Simulation summary

According to HSE06 on r2SCAN geometries, a Ga atom (bonded to 5 O; 3.94 Å from the defect) at an O vacancy holding two H (charge +2; as one H on metal and a hydroxyl; the missing O was bonded to 3 Zn; nearest metals Zn at 1.8 Å, Zn at 2.2 Å, Zn at 2.5 Å, Zn at 3.2 Å and In at 3.7 Å) in a-InGaZnO4 obtained at a quenching rate of 270 K ps⁻¹ (remark: such values missed their lab check; a learned potential made the glass) has a ⁷¹Ga quadrupole coupling constant (C_Q) of -10.0 MHz.